Simulation summary

bare Co(0001) surface, C atom (bonded to 3 H and Ga, and to Co of the surface) of intact adsorbed GaMe3, θ = 1.19 nm⁻²
functional: PBEsol ΔSCF on r²SCAN+rVV10 geometries
remark: not checked against measurements; at best metastable, as a reacted form is lower
ΔBE(C 1s) vs. C bonded to 3 H and Ga in GaMe3(g) (adsorbate-free surface work function added): -1.45 eV

hydroxylated monoclinic HfO2(-111) surface (2.3 terminal OH/nm², 2.3 bridging OH/nm²), C atom (bonded to H and C, and to Hf of the surface) of intact adsorbed C2H2, θ = 0.76 nm⁻²
functional: r²SCAN ΔSCF on r²SCAN+rVV10 geometries
remark: not checked against measurements; a bond of the surface opens
shift in carbon 1s binding energy from that of carbon bonded to hydrogen and carbon in C2H2 vapor: -3.70 eV
initial-state effect on the carbon 1s binding-energy shift with respect to C bound to H and C in gas-phase C2H2: -1.23 eV
final-state contribution to the C 1s core-level shift vs. gas-phase C2H2 C bonded to H and C: -2.47 eV

bare monoclinic ZrO2(-111), C atom (in C5H7O2; bonded to 3 H and C; one of 2 alike) of reacted acetylacetone (enol) (split into C5H7O2 (on Zr) and H (on O)), coverage 0.75 per nm²
functional: PBEsol ΔSCF on r²SCAN+rVV10 geometries
remark: not checked against measurements; other products may be lower
C 1s BE shift relative to the free Hacac molecule (C bonded to 3 H and C), 2-atom average: -0.94 eV

hydroxylated α-Al2O3(0001), with 15.3 bridging OH per nm², C atom (bonded to 3 H and Al; C-Al 2.03 Å) of intact adsorbed Al2Me6, coverage 0.73 per nm²
functional: r²SCAN ΔSCF on r²SCAN+rVV10 geometries
remark: not checked against measurements; partly dissociated, with a bond stretched by over 18%
core-level C 1s binding-energy shift (relative to C bonded to 3 H and Al in gaseous Al2Me6): -1.24 eV
initial-state part of the C 1s shift (relative to C bonded to 3 H and Al in gaseous Al2Me6): -0.16 eV
final-state (screening) part of the C 1s shift (relative to C bonded to 3 H and Al in gaseous Al2Me6): -1.08 eV

hydroxylated α-cristobalite SiO2(101) (single silanols, 4.9 OH/nm²), C atom (in C7H9Ru; bonded to H, 2 C and Ru; one of 4 alike) of the adsorbed product of the step O-H* + Ru(EtCp)(dmpd) → O-Ru(EtCp)* + Hdmpd (dmpd = 2,4-dimethylpentadienyl), θ = 0.61 nm⁻²
functional: PBEsol ΔSCF on r²SCAN+rVV10 geometries
remark: not checked against measurements; the product may have lower forms
core-level C 1s binding-energy shift (relative to C bonded to H, 2 C and Ru in gaseous Ru(EtCp)(dmpd), C-C 1.43 Å, C-Ru 2.22 Å): 0.50 eV

Ru(0001), with a full layer of H in fcc hollows, C atom (in a molecule with no bond to the surface; bonded to 3 C and Ru; one of 2 alike) of intact adsorbed Ru(EtCp)2, coverage 0.99 per nm²
functional: PBEsol ΔSCF on r²SCAN+rVV10 geometries
remark: not checked against measurements; the hole is probably overscreened in this small cell
core-level C 1s binding-energy shift (relative to C bonded to 3 C and Ru in gaseous Ru(EtCp)2, after adding the adsorbate-free surface's work function): -0.70 eV

bare Ti(0001) surface, C atom (in C2H6N; bonded to 3 H and N, and to 2 Ti of the surface) of reacted SiMe2(NMe2)2 (split into C4H10NSi (on Ti), 2 × H (on Ti) and C2H6N (on Ti)), θ = 0.84 nm⁻²
functional: r²SCAN ΔSCF on r²SCAN+rVV10 geometries
remark: not checked against measurements; other products may be lower
vacuum-referenced C 1s binding-energy shift (work function of the adsorbate-free surface added) vs. gas-phase SiMe2(NMe2)2 (C bonded to 3 H and N): -0.50 eV
initial-state part of the C 1s shift (relative to C bonded to 3 H and N in gaseous SiMe2(NMe2)2, after adding the adsorbate-free surface's work function): 2.74 eV
final-state (screening) part of the C 1s shift (relative to C bonded to 3 H and N in gaseous SiMe2(NMe2)2, after adding the adsorbate-free surface's work function): -3.24 eV

SiO2 on the polar planes of SiC (4H polytype), C atom (bonded to 4 Si at 1.77 to 1.87 Å; 2.8 Å from the defect's centre; 1.6 Å into the 4H-SiC from the interface at the Si face (0001) of 4H-SiC) at interstitial H (charge +1; 1.1 Å into the amorphous SiO2 from the interface at the Si face (0001) of 4H-SiC) in a stack
functional: HSE06 ΔSCF
remark: atoms' shifts narrowly missed their lab check; one small model of the interface
defect-induced shift in the C 1s binding energy of the same atom: 1.61 eV

a-Ta2O5 (4.7 OH/nm²), C atom (in C4H10AlO; bonded to H, O and 2 C) of the adsorbed product of the step O-H* + AlMe2(OiPr) → O-AlMe(OiPr)* + CH4, θ = 0.79 nm⁻²
functional: PBEsol ΔSCF on r²SCAN+rVV10 geometries
remark: not checked against measurements; one small patch, and a learned potential made the glass; the surface is metastable, as it has a lower form; the product may have lower forms
ΔBE(C 1s) vs. C bonded to H, O and 2 C in AlMe2(OiPr)(g): -1.12 eV

bare Mo(110) surface, C atom (bonded to H and 2 C, and to 2 Mo of the surface; one of 2 alike) of intact adsorbed (benzene)(1,3-cyclohexadiene)ruthenium, θ = 0.89 nm⁻²
functional: RPBE ΔSCF on r²SCAN+rVV10 geometries
remark: not checked against measurements; partly dissociated, with a bond stretched by over 18%
core-level C 1s binding-energy shift (relative to C bonded to H, 2 C and Ru in gaseous Ru(C6H6)(chd), a weighted mean over 7 such atoms, after adding the adsorbate-free surface's work function): -0.88 eV

bare Al(111), C atom (in C5H5; bonded to H and 2 C; one of 4 alike) of the adsorbed product of the step CoCp2 → Co(C5H5)* + C5H5*, coverage 0.91 per nm²
functional: RPBE ΔSCF on r²SCAN+rVV10 geometries
remark: not checked against measurements; the product may have lower forms
EB(C 1s) + Φ(adsorbate-free surface) − EB(C 1s of C bonded to 4 H in gas-phase CH4): -2.76 eV

bare AlN(10-10), C atom (bonded to 2 H, N and C; C-N 1.45 Å, C-C 1.53 Å; one of 3 alike) of intact adsorbed Hf(NEtMe)4, coverage 0.59 per nm²
functional: PBEsol ΔSCF on r²SCAN+rVV10 geometries
remark: not checked against measurements; partly dissociated, with a bond stretched by over 18%; at best metastable, as a reacted form is lower
carbon 1s core-electron binding energy shift (ΔCEBE) from C bonded to 2 H, N and C in gaseous tetrakis(ethylmethylamino)hafnium: 0.18 eV

clean GaN(10-10) slab, C atom (bonded to H and 2 C; C-C 1.38 to 1.39 Å; one of 2 alike) of intact adsorbed pyridine, θ = 1.01 nm⁻²
functional: HSE06 ΔSCF on r²SCAN+rVV10 geometries
remark: not checked against measurements; less sure, as electrons probably drifted into a level that the hole pulls down
core-level C 1s binding-energy shift (relative to C bonded to H and 2 C in gaseous pyridine, the lower in binding energy of 2 such): 0.34 eV

bare (110)-oriented surface of rutile-structured SnO2, C atom (in C5H7O2; bonded to 3 H and C; one of 2 alike) of reacted acetylacetone (enol) (split into C5H7O2 (on Sn) and H (on O)), θ = 0.78 nm⁻²
functional: HSE06 ΔSCF on r²SCAN+rVV10 geometries
remark: not checked against measurements; other products may be lower
C 1s BE shift relative to the free Hacac molecule (C bonded to 3 H and C), 2-atom average: -0.12 eV

bare Cu(111), C atom (bonded to 3 H and Si) of intact adsorbed SiMe(NMe2)3, coverage 1.14 per nm²
functional: PBEsol ΔSCF on r²SCAN+rVV10 geometries
remark: not checked against measurements; the hole is probably overscreened in this small cell
core-level C 1s binding-energy shift (relative to C bonded to 3 H and Si in gaseous SiMe(NMe2)3, after adding the adsorbate-free surface's work function): 0.02 eV

bare Ir(111) surface, C atom (in C11H10Co2O5; bonded to O and Co, and to Ir of the surface; one of 2 alike) of the adsorbed product of the step CCTBA → CO* + C11H10Co2O5* (CCTBA dissociates at its Co-C bond), θ = 0.98 nm⁻²
functional: r²SCAN ΔSCF on r²SCAN+rVV10 geometries
remark: not checked against measurements; the product may have lower forms
core-level C 1s binding-energy shift (relative to C bonded to O and Co in gaseous CCTBA, a mean over 6 such atoms, after adding the adsorbate-free surface's work function): -2.06 eV
initial-state part of the C 1s shift (relative to C bonded to O and Co in gaseous CCTBA, a mean over 6 such atoms, after adding the adsorbate-free surface's work function): 0.53 eV
final-state (screening) part of the C 1s shift (relative to C bonded to O and Co in gaseous CCTBA, a mean over 6 such atoms, after adding the adsorbate-free surface's work function): -2.59 eV

clean Ge(100)-p(2×2) with buckled dimers, C atom (bonded to H, 2 C and Pt) of intact adsorbed Pt(MeCp)Me3, θ = 0.78 nm⁻²
functional: HSE06 ΔSCF on r²SCAN+rVV10 geometries
remark: not checked against measurements; partly dissociated, with a bond stretched by over 18%; at best metastable, as a reacted form is lower; less sure, as electrons probably drifted into a level that the hole pulls down
core-level C 1s binding-energy shift (relative to C bonded to H, 2 C and Pt in gaseous Pt(MeCp)Me3, 1.42, 1.43 and 2.33 Å from its heavy neighbours): -0.91 eV

bare Ta(110) surface, C atom (in C3H9Si; bonded to 3 H and Si, and to Ta of the surface; one of 2 alike) of reacted SiHMe3 (split into C3H9Si (on Ta) and H (on Ta)), θ = 0.81 nm⁻²
functional: r²SCAN ΔSCF on r²SCAN+rVV10 geometries
remark: not checked against measurements; other products may be lower
core-level C 1s binding-energy shift (relative to C bonded to 3 H and Si in gaseous SiHMe3, after adding the adsorbate-free surface's work function): -1.14 eV
initial-state part of the C 1s shift (relative to C bonded to 3 H and Si in gaseous SiHMe3, after adding the adsorbate-free surface's work function): 1.84 eV
final-state (screening) part of the C 1s shift (relative to C bonded to 3 H and Si in gaseous SiHMe3, after adding the adsorbate-free surface's work function): -2.98 eV

diamond (C), carbon self-interstitial adjacent to a sulfur substitutional, charge +2, atom: C with 3 C at 1.31 to 1.50 Å and 1 S at 1.73 Å, part of the defect
functional: r²SCAN ΔSCF
remark: such values missed their lab check; one k-point can split like atoms by about 0.3 eV
ΔBE(C 1s) vs. defect-free bulk: 0.29 eV
initial-state term of ΔEB(C 1s) (defective minus perfect crystal): 0.48 eV
screening contribution to the C 1s binding-energy shift with respect to the pristine crystal: -0.19 eV

(0001) face of hexagonal-phase La2O3 after hydroxylation, with OH at an areal density of 10.0 nm⁻², C atom (in C9H24HfN3; bonded to 3 H and N; one of 3 alike) of the adsorbed product of the step O-H* + Hf(NEtMe)4 → O-Hf(NEtMe)3* + HNEtMe, θ = 0.83 nm⁻²
functional: HSE06 ΔSCF on r²SCAN+rVV10 geometries
remark: not checked against measurements; one of several forms of this termination; the surface is metastable, as it has a lower form; the product may have lower forms; a little less sure, as it converged slowly
C 1s CLS referenced to C bonded to 3 H and N in free Hf(NMeEt)4, average of 4 like atoms: -1.43 eV

F- and NH-terminated amorphous Si3N4 (4.3 and 4.3 per nm², respectively), C atom (bonded to 3 H and C) of intact adsorbed EtOH, θ = 0.86 nm⁻²
functional: PBEsol ΔSCF on r²SCAN+rVV10 geometries
remark: not checked against measurements; one small patch, and a learned potential made the glass; the surface is metastable, as it has a lower form
C 1s CLS vs. C bonded to 3 H and C in gas-phase ethanol: -0.05 eV

clean β-Ga2O3(010) slab, C atom (in C6H18HfN3; bonded to 3 H and N; 2.4 Å above the adsorbate-free surface's top heavy atom) of the adsorbed product of the step Hf(NMe2)4 → Hf(NMe2)3* + NMe2*, θ = 0.73 nm⁻²
functional: r²SCAN ΔSCF on r²SCAN+rVV10 geometries
remark: not checked against measurements; the surface is metastable, as it has a lower form; the product may have lower forms
C 1s core-level shift (CLS) vs. C bonded to 3 H and N in gas-phase TDMAH, averaged over 8 such atoms: 0.29 eV
initial-state effect on the C 1s CLBE shift, referenced to C bonded to 3 H and N in Hf(NMe2)4 vapor, mean over 8 such atoms: 1.31 eV
relaxation part of the C 1s core-level binding-energy shift relative to C with 3 H and N neighbors in isolated gas-phase tetrakis(dimethylamino)hafnium, averaged over 8 such atoms: -1.02 eV

hydroxylated anatase TiO2(001) at a terminal OH coverage of 4.7 nm⁻², C atom (bonded to 2 H and 2 C; one of 2 alike) of intact adsorbed BuPO3H2, θ = 0.78 nm⁻²
functional: r²SCAN ΔSCF on r²SCAN+rVV10 geometries
remark: not checked against measurements; the real surface's full reconstruction is left out
core-level C 1s binding-energy shift (relative to C bonded to 2 H and 2 C in gaseous BuPO3H2, a mean over 2 such atoms): -0.27 eV
initial-state part of the C 1s shift (relative to C bonded to 2 H and 2 C in gaseous BuPO3H2, a mean over 2 such atoms): 0.54 eV
final-state (screening) part of the C 1s shift (relative to C bonded to 2 H and 2 C in gaseous BuPO3H2, a mean over 2 such atoms): -0.81 eV

clean TiN(100) slab, C atom (in C4H12NSi; bonded to N and 3 C) of the adsorbed product of the step SiH2(NHtBu)2 → SiH2(NHtBu)* + NHtBu*, θ = 0.86 nm⁻²
functional: r²SCAN ΔSCF on r²SCAN+rVV10 geometries
remark: not checked against measurements; the program warned about the relaxation's electronic state; the product may have lower forms; the hole is probably overscreened in this small cell
core-level C 1s binding-energy shift (relative to C bonded to N and 3 C in gaseous SiH2(NHtBu)2, after adding the adsorbate-free surface's work function): -0.97 eV
final-state (screening) part of the C 1s shift (relative to C bonded to N and 3 C in gaseous SiH2(NHtBu)2, after adding the adsorbate-free surface's work function): -1.60 eV